First-principles data

Formula & Symmetry & Functional & Result & experimental value \\
\hline
NaHoO2 & R-3m & HSE06 & formation energy -2.90 eV/atom & - \\
tetragonal NbFe$_{3}$Al$_{6}$ & P4mm & r2SCAN & volume 13.3 Å³/atom & - \\
hexagonal CuReN$_{2}$ & P6$_{3}$/mmc & r2SCAN & formation energy -0.17 eV/atom & - \\
rhombohedral LiLaTi$_{2}$O$_{6}$ & R32 & HSE06 & magnetic moment 0.00 μB/atom & - \\
27R-SiC & R3m & r2SCAN & density 3.22 g/cm³; energy above competing phases -299 meV/atom; cohesive energy 6.44 eV/atom & density = 3.21 g/cm³ (27R); SiC (phase not stated): cohesive energy = 1230 kJ/mol \\
orthorhombic Ba$_{2}$Pd$_{4}$GaSn & Pmm2 & PBEsol, quasi-harmonic to first order & mean linear thermal expansion at 300 K by PBEsol 12.6 10⁻⁶/K; mean linear thermal expansion from 300 to 1000 K by PBEsol 12.9 10⁻⁶/K; mean Grüneisen parameter at 300 K by PBEsol 1.19; thermal pressure coefficient at 300 K by PBEsol 2.02 MPa/K & - \\
orthorhombic FeTiRuO$_{6}$ & Cmmm & r²SCAN+U & formation energy -2.01 eV/atom & - \\
Mn2FeSiO5 & P-1 & r²SCAN+U & calculated least direct gap 1.92 eV & - \\
Sc2ZrAl & I4/mmm & r2SCAN & density 4.03 g/cm³; cohesive energy 4.56 eV/atom; states at Fermi level 1.056 per eV per atom & - \\
orthorhombic Pb(OH)$_{2}$ & Pna2$_{1}$ & HSE06 & calculated band gap 3.70 eV & - \\
Hf3Si & Pm-3m & PBE & formation energy -0.27 eV/atom & - \\
Mg3Hf2Ta2S8 & P2/m & PBEsol & formation energy -1.33 eV/atom & - \\